{"compound": "CrFeNi6", "space_group": "P4/mmm", "method": "DFT (LDA)", "total magnetic moment per atom [Bohr magnetons per atom]": 0.80}
{"compound": "Na3Mn2BiO6", "space_group": "C2", "method": "EV93", "total magnetic moment per atom [Bohr magnetons per atom]": 0.00}
{"compound": "infinite-layer SrNiO2", "method": "DFT-PBEsol", "total magnetic moment per atom [Bohr magnetons per atom]": 0.14}
{"compound": "TiVO3", "space_group": "R3c", "method": "DFT (LDA)", "remark": "not the ground state", "total magnetic moment per atom [Bohr magnetons per atom]": 0.37}